- CrGe2 (space group P6_222, No. 180): r2SCAN bulk modulus B0 67 GPa
- Ta8B11 (space group Cmcm, No. 63): r2SCAN bulk modulus B0 310 GPa
- KSc4Te6 (space group Cmcm): r2SCAN+rVV10 bulk modulus B0 43 GPa
- NdScO3 (space group Pnma, No. 62): r2SCAN bulk modulus B0 174 GPa